## lanthanum platinum palladium boride La2Pt2Pd4B [I4/mmm], Zn on the Pt site, 1 out of 8
HISS results
density of electronic states g(E) within roughly 0.4 eV on either side of the Fermi level: 0.259 states/eV per atom

## cobalt aluminum germanide Co2AlGe [P4/mmm], neutral Al on the Co site, 32 atoms/cell
DFT-r2SCAN results
density of electronic states g(E) within roughly 0.4 eV on either side of the Fermi level: 0.518 states/eV per atom

## indium gallium sulfide In3Ga3S8 [Imm2], neutral In vacancy (4-fold site), 28 atoms/cell
DFT (LDA) results
density of electronic states g(E) within roughly 0.4 eV on either side of the Fermi level: 0.115 states/eV per atom

## magnesium silver fluoride MgAgF4 [P2_1/c], neutral Mg vacancy, 24 atoms/cell
DFT-HSE06 results
remark: doubtful: the average over energy may be far from the value at the Fermi level itself, and can even change the other way
density of electronic states g(E) within roughly 0.4 eV on either side of the Fermi level: 0.105 states/eV per atom

## Sc-Zr-Co compound ScZr3Co8 [R3m], Ti on the Sc site, 1 out of 4
HSEsol results
density of electronic states g(E) within roughly 0.4 eV on either side of the Fermi level: 0.764 states/eV per atom

## hafnium cobalt arsenide HfCoAs [Pnma]
mBEEF results
density of electronic states g(E) within roughly 0.4 eV on either side of the Fermi level: 0.394 states/eV per atom

## Sr3Ni4Ge4 [I-43m]
DFT-HSE06 results
density of electronic states g(E) within roughly 0.4 eV on either side of the Fermi level: 0.496 states/eV per atom

## chromium nickel gallium sulfide Cr4NiGaS8 [I-4m2]
DFT-PBEsol results
density of electronic states g(E) within roughly 0.4 eV on either side of the Fermi level: 0.440 states/eV per atom
spin polarisation in the vicinity of the Fermi level: 57.59 %
largest local magnetic moment (spin contribution): 2.588 μB

## Hf3PtCu2Zn3 [P31m], neutral Cu-on-Hf antisite, 27-atom cell
DFT-r2SCAN results
density of electronic states g(E) within roughly 0.4 eV on either side of the Fermi level: 0.603 states/eV per atom

## Hf3Cu6Ga5 [C2/m], neutral Cu vacancy (6-fold site), 28-atom cell
DFT-PBEsol results
density of electronic states g(E) within roughly 0.4 eV on either side of the Fermi level: 0.373 states/eV per atom

## titanium tungsten platinum silicide TiWPt2Si4 [P4/mmm], neutral Ti on the Pt site (next to 2 Pt, 8 Si and 4 W), 32 atoms/cell
DFT-HSE06 results
density of electronic states g(E) within roughly 0.4 eV on either side of the Fermi level: 0.397 states/eV per atom

## Fe-Co-Ni compound FeCo3Ni8 [P-31m]
DFT-PBEsol results
density of electronic states g(E) within roughly 0.4 eV on either side of the Fermi level: 1.127 states/eV per atom
spin polarisation in the vicinity of the Fermi level: -61.51 %
Voigt–Reuss–Hill shear modulus: 108.9 GPa
isotropic Young's modulus in the Voigt–Reuss–Hill (VRH) scheme: 282.6 GPa
elastic stiffness coefficient c11: 392.4 GPa
elastic stiffness coefficient c12: 176.1 GPa

## TaMo3Se7Te [P3m1]
DFT (LDA) results
density of electronic states g(E) within roughly 0.4 eV on either side of the Fermi level: 0.242 states/eV per atom

## hafnium titanium aluminum carbide HfTi3Al2C2 [P3m1]
r²SCAN-L results
density of electronic states g(E) within roughly 0.4 eV on either side of the Fermi level: 0.383 states/eV per atom

## Mg2AgGa8 [P4/mmm], neutral Ga-on-Mg antisite, 33-atom cell
MS-PBEl results
density of electronic states g(E) within roughly 0.4 eV on either side of the Fermi level: 0.367 states/eV per atom

## Au-Ag-In compound Au3Ag2In4 [P3m1], neutral In on the Ag site (10-fold site), 36 atoms/cell
DFT-PBEsol results
density of electronic states g(E) within roughly 0.4 eV on either side of the Fermi level: 0.339 states/eV per atom